[LDA] ZrN (space group P63/mmc) (remark: doubtful): Fermi velocity averaged over the Fermi surface = 4.612 10⁵ m/s
[PBE] MnFeSe2 (space group P-3m1), -2.4% uniaxial strain along [0001]: Fermi velocity averaged over the Fermi surface = 3.119 10⁵ m/s, highest spin magnetic moment among all atomic sites = 3.657 μ_B, strain energy per atom = 3.446 meV/atom, axial stress under uniaxial loading (tensile positive) = -2.728 GPa
[PBEsol+SOC] InMg (space group P6̄m2) (remark: doubtful): Fermi velocity averaged over the Fermi surface = 11.45 10⁵ m/s
[r²SCAN] Sn₃Na (space group Pm3̄m), +2.4% uniaxial strain along [001] (remark: doubtful): Fermi velocity averaged over the Fermi surface = 7.264 10⁵ m/s, strain energy per atom = 1.570 meV/atom
[PBE] PdNi (space group P6̄m2) (remark: doubtful): Fermi velocity averaged over the Fermi surface = 1.928 10⁵ m/s
[PBE] FeTi (space group Pm3̄m): Fermi velocity averaged over the Fermi surface = 4.199 10⁵ m/s, Drude plasma energy ħω_p averaged over directions = 3.610 eV, direction-averaged ρλ = 20.83 10⁻¹⁶ Ω m²
[WC] CdY (space group Pm3̄m): Fermi velocity averaged over the Fermi surface = 3.057 10⁵ m/s
[LDA] CdInLi₂ (space group Fm3̄m), at 2 GPa (remark: doubtful): Fermi velocity averaged over the Fermi surface = 12.86 10⁵ m/s
[PBE] PtSc (space group Pm3̄m), on the lattice of ScRu: Fermi velocity averaged over the Fermi surface = 7.757 10⁵ m/s
[LDA] Au₂Mn (space group I4/mmm) (remark: doubtful): Fermi velocity averaged over the Fermi surface = 7.638 10⁵ m/s
[BLYP] ScLa₃ (space group Imm2), -2.4% uniaxial strain along [010]: Fermi velocity averaged over the Fermi surface = 1.961 10⁵ m/s, strain energy per atom = 3.297 meV/atom, axial stress under uniaxial loading (tensile positive) = -1.117 GPa
[AM05] L12 Ag₃Au (space group Pm3̄m) (remark: doubtful): Fermi velocity averaged over the Fermi surface = 10.75 10⁵ m/s
[r2SCAN+SOC] LaIn3 (space group Pm-3m) (remark: doubtful): Fermi velocity averaged over the Fermi surface = 6.043 10⁵ m/s
[revTPSS] Mg2PdZn (space group P4/mmm), +0.5% uniaxial strain along [001] (remark: doubtful): Fermi velocity averaged over the Fermi surface = 9.510 10⁵ m/s
[PBEsol] NiCo₂Cu (space group P3m1): Fermi velocity averaged over the Fermi surface = 3.651 10⁵ m/s, degree of spin polarisation around E_F = -56.55 %, highest spin magnetic moment among all atomic sites = 1.707 μ_B
[PBEsol] alpha-MnTe (space group P63/mmc): Fermi velocity averaged over the Fermi surface = 2.865 10⁵ m/s, highest spin magnetic moment among all atomic sites = 4.074 μ_B; vs measured: ordered moment 5 μB (NiAs type, for Mn)